Q: What does DFT (r2SCAN) give for intermetallic Sc₂TaFe (Imm2)?
A: The density of states at the Fermi level with spin-orbit coupling is 0.67 per eV per atom and the SOC-corrected cohesive energy is 4.95 eV/atom.